DFT results

Compound; Space group; System; Method; Remark; Formation energy [eV/atom]; measured
BiSbTe3; R3m, no. 160; atomically thin sheet, 1 monolayer; PET-OMat-S+D3(BJ) (machine-learned potential); -; -0.09; -
Ti2NbVO8; Immm; -; DFT-PBEsol; doubtful: it includes the strain energy of another functional's geometry; -2.81; -
ordered Hf0.75Zr0.125Ti0.125N; Cm, no. 8; -; SevenNet-l3i5 (machine-learned potential); -; -1.73; -
ordered Sb2Se1.5S1.5; -; atomically thin sheet; DFT (LDA); -; -0.26; -
BaSrZnAs2; P3m1; -; DFT (LDA); doubtful: it includes the strain energy of another functional's geometry; -0.88; -
Fe-Co-Pt-Mn compound Fe2CoPt2Mn3; C2/m, no. 12; -; DFT-PBE; -; 0.05; -
TiTaRu2; P4/mmm; -; DFT (LDA); doubtful: it includes the strain energy of another functional's geometry; -0.51; -
CuAl3; Pm-3m; -; SevenNet-0 (machine-learned potential); -; -0.03; -
titanium tungsten oxide TiWO5; Pmn21, no. 31; -; DFT (LDA); doubtful: it includes the strain energy of another functional's geometry; -2.75; -
GeSb2Se4; R3m, no. 160; atomically thin sheet, 1 monolayer; PET-MAD-S 1.6 (machine-learned potential); doubtful: it includes the strain energy of another functional's geometry; -0.20; -
GeSe2; Fdd2, no. 43; -; DFT-PBE; -; -0.26; GeSe2 (phase not stated): formation enthalpy = -90 kJ/mol (298 K)
Fe-Co-Pt compound FeCo2Pt3; C2/m, no. 12; -; WC; doubtful: it includes the strain energy of another functional's geometry; -0.12; -